Calculated properties

formula & space group & method & remark & direction-averaged hole mass m$_{h}$ (harmonic mean) [m0] \\
\hline
HfGeO$_{4}$ & P2/c, no. 13 & PBEsol & doubtful & 2.463 \\
BaAl$_{2}$ZrO$_{6}$ & P4/mmm, no. 123 & PBEsol & - & 1.815 \\